Relaxed structures from a DFT study of SiH3 adsorbed on Si-terminated PtSi(011) (axes b < a < c) precovered with 6.3 Cl per nm²

They can include metastable forms and reference structures, such as a clean host or a free molecule. Learned potentials proposed many of the starting structures, and made any amorphous part.

A slab (Cl10H3Pt48Si49), relaxed in rev-vdW-DF2 with the first 48 atoms held:
110
Lattice="13.2958 0 0 -5.9615 11.8844 0 0 0 25" pbc="T T F"
Si 6.135 1.099 6
Si 12.101 1.52 6
Si 1.321 4.07 6
Si 7.286 4.491 6
Si -3.494 7.041 6
Si 2.472 7.462 6
Si 4.988 10.012 6
Si -2.342 10.433 6
Pt 3.877 0.831 6.859
Pt 8.06 2.352 6.859
Pt -0.938 3.802 6.859
Pt 3.245 5.323 6.859
Pt 7.544 6.773 6.859
Pt -1.569 8.294 6.859
Pt 2.729 9.744 6.859
Pt 6.912 11.265 6.859
Pt 10.164 0.376 7.21
Pt 1.167 1.826 7.21
Pt 5.35 3.347 7.21
Pt 9.648 4.797 7.21
Pt 0.535 6.318 7.21
Pt 4.834 7.768 7.21
Pt -4.279 9.289 7.21
Pt 0.019 10.739 7.21
Si 7.906 0.108 8.069
Si 10.422 2.658 8.069
Si 3.091 3.079 8.069
Si 5.607 5.629 8.069
Si -1.723 6.051 8.069
Si 0.793 8.601 8.069
Si 6.758 9.022 8.069
Si -4.021 11.572 8.069
Si 4.608 0.151 9.099
Si 7.124 2.701 9.099
Si -0.206 3.122 9.099
Si 2.31 5.672 9.099
Si 8.275 6.093 9.099
Si -2.505 8.643 9.099
Si 3.461 9.065 9.099
Si 5.977 11.615 9.099
Pt 0.567 0.984 9.958
Pt 4.866 2.433 9.958
Pt 9.049 3.955 9.958
Pt 0.051 5.405 9.958
Pt 4.234 6.926 9.958
Pt 8.533 8.376 9.958
Pt -0.58 9.897 9.958
Pt 3.719 11.347 9.958
Pt 6.974 0.452 10.25
Pt -2.678 6.415 10.245
Pt 11.178 1.984 10.32
Pt 2.12 3.437 10.256
Pt 6.36 4.93 10.265
Pt 1.561 7.912 10.337
Pt 5.778 9.383 10.266
Pt -3.274 10.871 10.274
Si 2.85 1.301 11.072
Si 8.919 1.641 11.103
Si -1.935 4.285 11.126
Si 4.1 4.641 11.069
Si 6.508 7.249 11.073
Si -0.697 7.595 11.091
Si 7.767 10.571 11.069
Si 1.796 10.188 11.249
Si 5.503 1.611 12.248
Si 0.713 4.615 12.223
Si -1.685 10.127 12.248
Si -0.48 1.239 12.291
Si 7.966 4.171 12.268
Si 3.15 7.235 12.331
Si 9.175 7.574 12.257
Si 4.321 10.539 12.288
Pt 0.306 11.244 12.829
Pt 9.942 5.315 12.868
Pt 1.512 2.406 13.042
Pt 5.641 3.929 13.009
Pt -3.994 9.887 13.048
Pt 10.486 0.979 13.087
Pt 0.857 6.905 13.137
Pt -1.798 7.89 13.13
Pt 5.166 8.341 13.064
Pt 3.523 0.429 13.163
Pt 7.825 1.942 13.16
Pt 2.997 4.902 13.16
Pt 7.206 6.367 13.15
Pt 6.651 10.828 13.15
Pt -1.195 3.473 13.271
Pt 2.509 9.466 13.697
Si 1.262 0.172 14.107
Si 3.77 2.717 14.085
Si 9.812 3.174 14.088
Si 4.968 6.071 14.101
Si 7.439 8.662 14.096
Si 0.129 9.168 14.098
Si -0.501 5.456 14.523
Si 3.245 11.556 14.662
Cl 7.525 0.694 15.565
Cl -2.067 6.501 15.561
Si 2.77 8.756 16.033
Cl -0.589 9.53 16.011
Cl 0.896 0.374 16.126
Cl 4.134 2.408 16.095
Cl 9.421 3.493 16.091
Cl 0.581 4.728 16.147
Cl 7.799 8.402 16.114
Cl 4.857 5.952 16.158
H 2.1 7.441 16.245
H 4.216 8.652 16.343
Cl 4.57 11.536 16.275
H 2.158 9.758 16.952

A slab (Cl10H3Pt48Si49), relaxed in rev-vdW-DF2 with the first 48 atoms held:
110
Lattice="13.2958 0 0 -5.9615 11.8844 0 0 0 25" pbc="T T F"
Si 6.135 1.099 6
Si 12.101 1.52 6
Si 1.321 4.07 6
Si 7.286 4.491 6
Si -3.494 7.041 6
Si 2.472 7.462 6
Si 4.988 10.012 6
Si -2.342 10.433 6
Pt 3.877 0.831 6.859
Pt 8.06 2.352 6.859
Pt -0.938 3.802 6.859
Pt 3.245 5.323 6.859
Pt 7.544 6.773 6.859
Pt -1.569 8.294 6.859
Pt 2.729 9.744 6.859
Pt 6.912 11.265 6.859
Pt 10.164 0.376 7.21
Pt 1.167 1.826 7.21
Pt 5.35 3.347 7.21
Pt 9.648 4.797 7.21
Pt 0.535 6.318 7.21
Pt 4.834 7.768 7.21
Pt -4.279 9.289 7.21
Pt 0.019 10.739 7.21
Si 7.906 0.108 8.069
Si 10.422 2.658 8.069
Si 3.091 3.079 8.069
Si 5.607 5.629 8.069
Si -1.723 6.051 8.069
Si 0.793 8.601 8.069
Si 6.758 9.022 8.069
Si -4.021 11.572 8.069
Si 4.608 0.151 9.099
Si 7.124 2.701 9.099
Si -0.206 3.122 9.099
Si 2.31 5.672 9.099
Si 8.275 6.093 9.099
Si -2.505 8.643 9.099
Si 3.461 9.065 9.099
Si 5.977 11.615 9.099
Pt 0.567 0.984 9.958
Pt 4.866 2.433 9.958
Pt 9.049 3.955 9.958
Pt 0.051 5.405 9.958
Pt 4.234 6.926 9.958
Pt 8.533 8.376 9.958
Pt -0.58 9.897 9.958
Pt 3.719 11.347 9.958
Pt 6.973 0.456 10.249
Pt -2.69 6.396 10.242
Pt 11.175 1.957 10.301
Pt 2.119 3.447 10.257
Pt 6.369 4.956 10.288
Pt 1.565 7.92 10.303
Pt 5.792 9.384 10.264
Pt -3.285 10.876 10.315
Si 2.839 1.313 11.084
Si 8.92 1.642 11.102
Si -1.953 4.265 11.08
Si 4.106 4.639 11.08
Si 6.516 7.262 11.146
Si -0.695 7.603 11.053
Si 7.767 10.548 11.093
Si 1.794 10.194 11.242
Si 5.5 1.635 12.235
Si 9.188 7.555 12.198
Si -1.691 10.125 12.231
Si -0.479 1.234 12.288
Si 8.017 4.203 12.278
Si 0.714 4.627 12.297
Si 3.127 7.193 12.308
Si 4.308 10.533 12.284
Pt 0.288 11.26 12.821
Pt 5.1 8.289 12.931
Pt 5.677 3.947 13.028
Pt 10.024 5.361 13.006
Pt 10.464 0.957 13.095
Pt 1.52 2.408 13.051
Pt 0.849 6.971 13.064
Pt -1.817 7.849 13.122
Pt -3.977 9.824 13.123
Pt 6.681 10.87 13.134
Pt 3.535 0.433 13.167
Pt 7.816 1.961 13.153
Pt -1.236 3.413 13.183
Pt 3.002 4.885 13.169
Pt 7.286 6.397 13.246
Pt 2.47 9.469 13.693
Si 1.287 0.144 14.107
Si 3.786 2.729 14.089
Si 9.784 3.148 14.1
Si -1.03 5.712 14.094
Si 5.014 6.097 14.094
Si 0.092 9.19 14.077
Si 8.085 8.313 14.529
Si 3.165 11.57 14.656
Cl 7.402 0.712 15.509
Cl 6.548 9.365 15.559
Si 2.626 8.744 16.034
Cl -0.735 9.412 15.967
Cl 0.937 0.443 16.119
Cl 4.181 2.407 16.092
Cl 9.452 3.457 16.111
Cl -0.701 5.495 16.119
Cl 9.191 7.591 16.133
Cl 4.816 6.033 16.151
H 1.967 7.417 16.216
H 4.049 8.667 16.435
Cl 4.359 11.618 16.37
H 1.947 9.737 16.914

A slab (Cl10H3Pt48Si49), relaxed in rev-vdW-DF2 with the first 48 atoms held:
110
Lattice="13.2958 0 0 -5.9615 11.8844 0 0 0 25" pbc="T T F"
Si 6.135 1.099 6
Si 12.101 1.52 6
Si 1.321 4.07 6
Si 7.286 4.491 6
Si -3.494 7.041 6
Si 2.472 7.462 6
Si 4.988 10.012 6
Si -2.342 10.433 6
Pt 3.877 0.831 6.859
Pt 8.06 2.352 6.859
Pt -0.938 3.802 6.859
Pt 3.245 5.323 6.859
Pt 7.544 6.773 6.859
Pt -1.569 8.294 6.859
Pt 2.729 9.744 6.859
Pt 6.912 11.265 6.859
Pt 10.164 0.376 7.21
Pt 1.167 1.826 7.21
Pt 5.35 3.347 7.21
Pt 9.648 4.797 7.21
Pt 0.535 6.318 7.21
Pt 4.834 7.768 7.21
Pt -4.279 9.289 7.21
Pt 0.019 10.739 7.21
Si 7.906 0.108 8.069
Si 10.422 2.658 8.069
Si 3.091 3.079 8.069
Si 5.607 5.629 8.069
Si -1.723 6.051 8.069
Si 0.793 8.601 8.069
Si 6.758 9.022 8.069
Si -4.021 11.572 8.069
Si 4.608 0.151 9.099
Si 7.124 2.701 9.099
Si -0.206 3.122 9.099
Si 2.31 5.672 9.099
Si 8.275 6.093 9.099
Si -2.505 8.643 9.099
Si 3.461 9.065 9.099
Si 5.977 11.615 9.099
Pt 0.567 0.984 9.958
Pt 4.866 2.433 9.958
Pt 9.049 3.955 9.958
Pt 0.051 5.405 9.958
Pt 4.234 6.926 9.958
Pt 8.533 8.376 9.958
Pt -0.58 9.897 9.958
Pt 3.719 11.347 9.958
Pt 6.95 0.474 10.261
Pt 11.157 1.957 10.286
Pt 2.126 3.433 10.285
Pt 6.374 4.932 10.281
Pt -2.699 6.411 10.278
Pt 1.551 7.921 10.278
Pt 5.819 9.367 10.266
Pt -3.273 10.88 10.263
Si 2.851 1.289 11.099
Si 8.913 1.651 11.113
Si -1.973 4.274 11.079
Si 4.114 4.635 11.068
Si -0.698 7.593 11.076
Si 1.735 10.219 11.125
Si 7.774 10.578 11.102
Si 6.559 7.222 11.171
Si -0.453 1.223 12.216
Si -1.666 10.091 12.238
Si 4.398 10.513 12.213
Si 5.53 1.63 12.261
Si 7.995 4.209 12.316
Si 0.72 4.624 12.271
Si 3.209 7.207 12.268
Si 9.148 7.485 12.317
Pt -3.998 9.774 12.889
Pt 0.303 11.236 12.883
Pt 5.653 3.955 13.012
Pt 5.221 8.368 13.017
Pt 10.51 0.897 13.062
Pt 1.511 2.397 13.104
Pt -1.213 3.396 13.14
Pt 2.999 4.904 13.148
Pt 10.012 5.32 13.073
Pt 0.886 6.942 13.053
Pt 3.587 0.471 13.168
Pt 7.854 1.95 13.19
Pt -1.812 7.812 13.16
Pt 6.724 10.882 13.239
Pt 2.453 9.399 13.271
Pt 7.23 6.37 13.497
Si 3.773 2.755 14.088
Si 9.867 3.039 14.126
Si -0.994 5.696 14.097
Si 4.887 6.182 14.104
Si 0.156 9.093 14.09
Si 7.457 8.737 14.195
Si 0.926 0.48 14.457
Si 3.155 11.387 14.486
Cl 7.535 0.612 15.514
Cl -3.338 11.497 15.523
H 7.47 4.138 15.828
Si 7.704 5.61 15.78
Cl 4.163 6.423 16.028
Cl -0.151 1.131 16.113
Cl 4.213 2.622 16.106
Cl -0.584 5.437 16.102
H 9.116 5.925 16.144
Cl -0.326 9.332 16.089
Cl 9.98 2.976 16.189
Cl 7.756 8.937 16.24
Cl 4.184 10.701 16.156
H 6.798 6.239 16.776

A slab (Cl10Pt48Si48), relaxed in rev-vdW-DF2 with the first 48 atoms held:
106
Lattice="13.2958 0 0 -5.9615 11.8844 0 0 0 25" pbc="T T F"
Si 6.135 1.099 6
Si 12.101 1.52 6
Si 1.321 4.07 6
Si 7.286 4.491 6
Si -3.494 7.041 6
Si 2.472 7.462 6
Si 4.988 10.012 6
Si -2.342 10.433 6
Pt 3.877 0.831 6.859
Pt 8.06 2.352 6.859
Pt -0.938 3.802 6.859
Pt 3.245 5.323 6.859
Pt 7.544 6.773 6.859
Pt -1.569 8.294 6.859
Pt 2.729 9.744 6.859
Pt 6.912 11.265 6.859
Pt 10.164 0.376 7.21
Pt 1.167 1.826 7.21
Pt 5.35 3.347 7.21
Pt 9.648 4.797 7.21
Pt 0.535 6.318 7.21
Pt 4.834 7.768 7.21
Pt -4.279 9.289 7.21
Pt 0.019 10.739 7.21
Si 7.906 0.108 8.069
Si 10.422 2.658 8.069
Si 3.091 3.079 8.069
Si 5.607 5.629 8.069
Si -1.723 6.051 8.069
Si 0.793 8.601 8.069
Si 6.758 9.022 8.069
Si -4.021 11.572 8.069
Si 4.608 0.151 9.099
Si 7.124 2.701 9.099
Si -0.206 3.122 9.099
Si 2.31 5.672 9.099
Si 8.275 6.093 9.099
Si -2.505 8.643 9.099
Si 3.461 9.065 9.099
Si 5.977 11.615 9.099
Pt 0.567 0.984 9.958
Pt 4.866 2.433 9.958
Pt 9.049 3.955 9.958
Pt 0.051 5.405 9.958
Pt 4.234 6.926 9.958
Pt 8.533 8.376 9.958
Pt -0.58 9.897 9.958
Pt 3.719 11.347 9.958
Pt 6.952 0.47 10.254
Pt 11.179 1.979 10.337
Pt 2.123 3.433 10.257
Pt 6.364 4.927 10.28
Pt -2.677 6.412 10.253
Pt 1.55 7.921 10.338
Pt 5.79 9.375 10.256
Pt -3.265 10.869 10.28
Si 2.853 1.297 11.08
Si 8.926 1.64 11.106
Si -1.936 4.282 11.14
Si 4.112 4.626 11.069
Si 6.521 7.239 11.08
Si -0.703 7.582 11.106
Si 1.73 10.225 11.14
Si 7.779 10.568 11.069
Si 0.718 4.607 12.224
Si 4.384 10.55 12.224
Si -0.47 1.236 12.296
Si 5.514 1.624 12.265
Si 7.963 4.173 12.276
Si 3.197 7.178 12.296
Si 9.181 7.566 12.265
Si -1.665 10.116 12.275
Pt 9.942 5.305 12.882
Pt 0.313 11.248 12.884
Pt 1.526 2.401 13.045
Pt 5.193 8.344 13.043
Pt 5.651 3.934 13.064
Pt -3.978 9.877 13.064
Pt 3.54 0.426 13.177
Pt 10.505 0.941 13.151
Pt 7.847 1.942 13.162
Pt 3.01 4.881 13.156
Pt 7.207 6.368 13.178
Pt 0.876 6.884 13.152
Pt -1.782 7.884 13.162
Pt 6.677 10.824 13.155
Pt -1.192 3.457 13.283
Pt 2.474 9.4 13.283
Si 1.279 0.172 14.114
Si 3.781 2.712 14.105
Si 9.822 3.153 14.11
Si 4.946 6.114 14.114
Si 7.448 8.655 14.105
Si 0.193 9.095 14.111
Si -0.477 5.433 14.523
Si 3.193 11.375 14.524
Cl 7.584 0.572 15.543
Cl -2.048 6.516 15.541
Cl 0.855 0.383 16.122
Cl 4.118 2.463 16.129
Cl 9.403 3.481 16.108
Cl 4.523 6.327 16.122
Cl 7.782 8.409 16.129
Cl -0.228 9.422 16.108
Cl 0.608 4.755 16.163
Cl 4.277 10.694 16.163
